Simulation summary

With r2SCAN, we obtain for cubic LiLaPd6B (space group #216) a bulk elastic modulus of 130 GPa.
With r2SCAN, we obtain for triclinic Nb31VGe15B (space group #1) a bulk elastic modulus of 189 GPa.